ordered CdS0.625Se0.25Te0.125 (P3m1) by sX-LDA → calculated smallest valence-to-conduction band gap at the same k-point 0.253 eV
ordered Hg0.25Zn0.75S (P3m1) by LDA (remark: doubtful) → ε∞ (isotropic average) 7.389, n∞ (orientational average) 2.718
SrMg2P2O8 (R-3) by MACE-MPA-0 (machine-learned potential) → polycrystalline shear modulus in the Voigt-Reuss-Hill approximation 45.22 GPa, Young's modulus (Voigt–Reuss–Hill average) 110.0 GPa, elastic stiffness constant C11 200.9 GPa, elastic stiffness constant C12 70.20 GPa, elastic stiffness constant C13 31.88 GPa, elastic stiffness constant C33 52.00 GPa
Nb4Mo2Si3Ge (Immm) by HISS (remark: doubtful: it includes the strain energy of another functional's geometry) → E − E(Amm2 ordering) -0.542 meV per atom
Ta3Nb4Co6 (R-3m), +0.75% biaxial strain in the (0001) plane by r²SCAN → a 4.993 angstrom, c 25.65 angstrom, density 11.41 g/cm^3, average nearest-neighbor distance ⟨dNN⟩ 2.529 angstrom, shortest Co–X distance (X in the first shell) 2.433 angstrom, distance from cobalt to the furthest atom in its first coordination sphere 3.014 angstrom
SrAl2O4 (Ama2) by HSE06+BSE → real part of the complex refractive index at 589 nm with excitonic effects 1.716; vs lab value: SrAl2O4 (P21): refractive index = 1.663 (at 589 nm, greatest principal value)
Co6SiSb (P4/mmm), -1.5% uniaxial strain along [001] by r²SCAN → magnetic moment 0.73 μB per atom
Ca2Pd2Al (Fdd2) by PET-OMat-S (machine-learned potential) → atomic volume 22.4 A^3/atom